Computed values

- trigonal ordered ZrSe1.5Te0.5 (No. 156), on the lattice of Pt2Se3Te: rVV10 lowest optical phonon at the zone centre (negative if imaginary) 65.62 cm⁻¹
- tetragonal Ga7P2As2Sb3 (No. 119): PET-MAD-S 1.6 (machine-learned potential) lowest optical phonon at the zone centre (negative if imaginary) 43.63 cm⁻¹, mean lattice thermal conductivity at 300 K 17.72 W/(m K), lattice thermal conductivity across the c axis at 300 K 21.20 W/(m K), mean lattice thermal conductivity at 300 K with a single isotope of each element 18.07 W/(m K)
- monoclinic CaHfO3 (calcium hafnate) (No. 12): PBEsol lowest optical phonon at the zone centre (negative if imaginary) 111.7 cm⁻¹, mean electronic relative permittivity 3.950, long-wavelength refractive index (mean over directions) 1.987
- zinc-blende Si0.5Ge0.5, +2.25% uniaxial strain along [110]: PBEsol lowest optical phonon at the zone centre (negative if imaginary) 396.1 cm⁻¹, mean lattice thermal conductivity at 300 K 104.4 W/(m K), mean lattice thermal conductivity at 300 K with a single isotope of each element 145.4 W/(m K)
- monoclinic intermetallic TaVPd10 (No. 12), on the lattice of HfTaPd10: PET-OMat-S (machine-learned potential) lowest optical phonon at the zone centre (negative if imaginary) 62.16 cm⁻¹
- monoclinic ordered LiTe0.5S1.5 (No. 9): r2SCAN (remark: doubtful: it relaxed to a cell whose proportions differ from the given one's by over 8%) lowest optical phonon at the zone centre (negative if imaginary) 54.62 cm⁻¹, mean electronic relative permittivity 5.906, long-wavelength refractive index (mean over directions) 2.430
- α-Ti (P63/mmc), +2.4% biaxial strain in the (10-10) plane, other dimensions held: PBEsol lowest optical phonon at the zone centre (negative if imaginary) 126.0 cm⁻¹
- Nb6As5P (P-62m), on the lattice of Mo6As5P: r2SCAN lowest optical phonon at the zone centre (negative if imaginary) 142.9 cm⁻¹
- monoclinic CaMg3H4N4 (No. 3): HSE06 lowest optical phonon at the zone centre (negative if imaginary) 177.5 cm⁻¹
- tetragonal yttrium platinum nitride (Y2PtN2) (No. 139): MACE-MPA-0 (machine-learned potential) lowest optical phonon at the zone centre (negative if imaginary) 91.18 cm⁻¹
- tetragonal intermetallic Zr2AgAl (No. 123): LDA lowest optical phonon at the zone centre (negative if imaginary) 116.8 cm⁻¹
- famatinite-type Cu3AsSe4, +4.5% shear strain between [110] and [001]: r2SCAN lowest optical phonon at the zone centre (negative if imaginary) 61.99 cm⁻¹
- 3R-NbSe2 (R3m), -1.5% uniaxial strain along [11-20], other dimensions held: optB88-vdW lowest optical phonon at the zone centre (negative if imaginary) 127.4 cm⁻¹
- trigonal GePb2 (No. 156): r2SCAN lowest optical phonon at the zone centre (negative if imaginary) 14.14 cm⁻¹
- orthorhombic Li2SnSSe2 (No. 44): r2SCAN lowest optical phonon at the zone centre (negative if imaginary) 48.35 cm⁻¹
- TiWCu2Ge4 (P4mm): PET-OMat-S (machine-learned potential) lowest optical phonon at the zone centre (negative if imaginary) 81.41 cm⁻¹
- trigonal indium gallium aluminum arsenide (InGa2Al3As6) (No. 156): PET-OMat-S (machine-learned potential) lowest optical phonon at the zone centre (negative if imaginary) 33.93 cm⁻¹
- orthorhombic C3Si (No. 51): r2SCAN lowest optical phonon at the zone centre (negative if imaginary) 265.0 cm⁻¹
- Zn3PBrI2 (Pm): r2SCAN lowest optical phonon at the zone centre (negative if imaginary) 37.95 cm⁻¹, mean electronic relative permittivity 5.091, long-wavelength refractive index (mean over directions) 2.256
- monoclinic NaHClBr (No. 8), +1.5% biaxial strain in the (100) plane, other dimensions held: PBEsol lowest optical phonon at the zone centre (negative if imaginary) 68.13 cm⁻¹, mean electronic relative permittivity 2.539, long-wavelength refractive index (mean over directions) 1.593
- L12 Ni3Co, +2.4% biaxial strain in the (001) plane: PBEsol lowest optical phonon at the zone centre (negative if imaginary) 177.3 cm⁻¹
- TiNb3C3 (R3m): PBEsol lowest optical phonon at the zone centre (negative if imaginary) 76.69 cm⁻¹
- trigonal ZrPtS3Te (No. 156): rVV10 lowest optical phonon at the zone centre (negative if imaginary) 28.28 cm⁻¹
- BaAu2Sn2 (I4/mmm), +3% shear strain between [110] and [001]: HSE06 lowest optical phonon at the zone centre (negative if imaginary) 45.86 cm⁻¹